Task: estimate the Boltzmann equation in r²SCAN result for orthorhombic stannous tungstate.
Answer: proportion of κ_L due to wave-like phonon tunnelling at 300 K (Boltzmann equation, r2SCAN) 34.14 %, κ_ph anisotropy (most conductive over least conductive direction) at T = 300 K in r2SCAN 1.19, lowest directional κ_L at 300 K (r2SCAN) 1.52 W m-1 K-1, mode-averaged phonon linewidth normalized by frequency at 300 K with the r2SCAN meta-GGA 6.9 % and average lattice thermal conductivity at 300 K from the Boltzmann transport equation with r2SCAN 1.67 W m-1 K-1

Task: estimate the r2SCAN result for the (151) face of orthorhombic Mg5Ga6 (Cmmm).
Answer: work function 3.91 eV

Q: What does r²SCAN+rVV10 give for Mg5SeS4 (I4/mmm)?
A: The elastic shear modulus is 56 GPa and the Young modulus is 136 GPa.

Q: What does r2SCAN give for AgAl3As2Te2 (Cm)?
A: The computed VBM–CBM gap is 0.55 eV.

Task: estimate the r²SCAN with the coupling to phonons result for monoclinic Sc3ZrN3 (C2/m) (spin-orbit: if heavy).
Answer: γ (r2SCAN, with SOC correction if any) 9.35 mJ/(mol K²)

Q: What does r2SCAN give for the (10-10) face of hexagonal ScFeGe (P-62m)?
A: The surface energy σ is 1.73 J m⁻².

Task: estimate the HSE06 result for orthorhombic ScAsS (Pnma) (temperature: 300).
Answer: fraction of the scattering of heat-carrying phonons arising from four-phonon (4ph) processes in an HSE06 Boltzmann transport calculation at 300 K 9.6 % and Λ_50 at 300 K (phonon BTE, HSE06) 16.3 nm

Task: estimate the HSEsol result for chalcopyrite zinc silicon diarsenide (remark: without LO-TO splitting).
Answer: ω_max(Γ) 412 cm-1

Task: estimate the r2SCAN result for the (010) face of monoclinic Mg2Ta2O7 (C2/m).
Answer: surface energy σ 0.83 J m⁻²

Task: estimate the Boltzmann equation in the hybrid HSE06 result for cubic indium(III) phosphide (F-43m).
Answer: proportion of lattice thermal conductivity due to interband phonon tunnelling at 300 K (Boltzmann transport, HSE06) 0.54 %, HSE06 Boltzmann-transport lattice thermal conductivity anisotropy (highest/lowest direction) at 300 K 1.00, lowest directional lattice thermal conductivity at 300 K from the Boltzmann transport equation with HSE06 81.54 W m-1 K-1, HSE06 mean relative line width of the phonon modes at 300 K from the Peierls-Boltzmann equation 0.27 %, HSE06-BTE ⟨κ_l⟩ at 300 K 81.54 W m-1 K-1 and directionally averaged HSE06 κ_L at 300 K with 20 nm grains 5.25 W m-1 K-1
When it is measured, the thermal conductivity is 0.68 W/(cm K), or 68 W/(m K) (300 K, n-type).

Task: estimate the r2SCAN result for LaZrPd6 (P4/mmm).
Answer: current spin polarisation (positive for majority spin) 0.00 %, min. plasma freq. over all directions 3.60 eV, largest principal plasma frequency 3.85 eV, ρλ product 26.1 10⁻¹⁶ Ω m², ρλ along the best axis 24.0 10⁻¹⁶ Ω m² and ρ_0λ along the worst transport axis 31.4 10⁻¹⁶ Ω m²

Task: estimate the linear response in r²SCAN result for Ti8CN3 (Cmmm) (spin-orbit: if heavy).
Answer: λ 0.31